Calculated properties

Calculations on CrB-type nickel monoboride ((001) biaxial strain, ε = +1%) with PBEsol yield a longest Ni bond length in the first coordination shell of 2.157 angstrom and an out-of-plane strain ε⊥ for the (001) orientation of -0.944 %.